{"compound": "LiVCoAl", "space_group": "F-43m, no. 216", "system": "ε_biax = -1.2% in the (001) plane", "method": "GGA-PBEsol", "E_strain [meV atom⁻¹]": 2.988, "mean in-plane stress σ∥ (positive = tensile) [GPa]": -3.481}
{"compound": "β-SiC", "system": "strained +1.5% in shear between [110] and [001]", "method": "r²SCAN+D4", "E_strain [meV atom⁻¹]": 1.903, "τ_shear [GPa]": 3.959}
{"compound": "GaAlB2N4", "space_group": "Amm2, no. 38", "system": "(001) biaxial strain, ε∥ = -2.25%, ε⊥ = 0", "method": "GGA-PBEsol", "E_strain [meV atom⁻¹]": 16.93, "mean in-plane stress σ∥ (positive = tensile) [GPa]": -14.77}
{"compound": "Heusler ScCo2Sn", "system": "ε_biax = -1.5% in the (001) plane", "method": "HSE06 hybrid DFT", "remark": "doubtful", "E_strain [meV atom⁻¹]": 4.141, "mean in-plane stress σ∥ (positive = tensile) [GPa]": -2.681}